Simulation summary

a search for hops corrected in HSE06 (with a learned potential, which alone relaxed some or all structures) predicts that Ca$_2$MnTaO$_6$ (space group P2$_1$/m) has a migration barrier for interstitial H in all three directions, by HSE06 of 1.216 eV.

HSE06 (on a learned potential's structures, which DFT didn't relax again where its forces were small, with any size correction from that potential's own relaxations, and in HSE06's lattice) gives Ba$_8$HfTi$_7$O$_{24}$ (space group I4mm) a migration barrier for interstitial H in all three directions, by HSE06 of 0.63 eV.